{"formula": "molybdenum tetraphosphide", "sg": "C2/c", "xc": "r2SCAN", "mean Bader charge (Mo) [e]": 0.84, "mean Bader charge (P) [e]": -0.21}
{"formula": "Hf2Zr2Pd", "sg": "C2/m", "xc": "r2SCAN", "absorption of a small sphere in water (400 to 700 nm) [μm²/μm³]": 16, "absorption of a small sphere in water (700 to 1350 nm) [μm²/μm³]": 4.4}
{"formula": "Dy(H2PO2)3", "sg": "C2/m", "xc": "r²SCAN+rVV10", "mean electron mass [electron masses]": 1.60}
{"formula": "ZrVCo2", "sg": "Pnma", "xc": "r2SCAN", "electrons per atom (filled shells, Zr 4d)": 3.2, "band centre from the Fermi level (filled shells, Zr 4d) [eV]": -2.44, "electrons per atom (filled shells, V 3d)": 3.9, "band centre from the Fermi level (filled shells, V 3d) [eV]": -2.18, "electrons per atom (filled shells, Co 3d)": 7.9, "band centre from the Fermi level (filled shells, Co 3d) [eV]": -2.12}
{"formula": "ordered Ba1.5Ca0.5TiO4", "sg": "P-3m1", "xc": "r2SCAN", "r2SCAN gap without the coupling [eV]": 5.06}
{"formula": "Ce(TeO3)2", "sg": "P21/c", "xc": "r2SCAN", "electron density of states mass [m_e]": 39, "effective density of conduction states at 300 K [per cm³]": 6.2e+21, "distance to the next conduction band [eV]": 0.00, "hole mass [m_e]": 5.3, "hole density of states mass [m_e]": 5.1, "effective density of valence states at 300 K [per cm³]": 2.9e+20}
{"formula": "Mn7Co", "sg": "Im-3m", "xc": "r2SCAN", "colour CIELAB (L*)": 71, "colour CIELAB (a*)": 3, "colour CIELAB (b*)": 2, "colour CIELAB (C*)": 4}
{"formula": "Ti5Ir4In", "sg": "P4/mmm", "xc": "r2SCAN", "mean interband ε2 from 800 to 2500 nm": 30}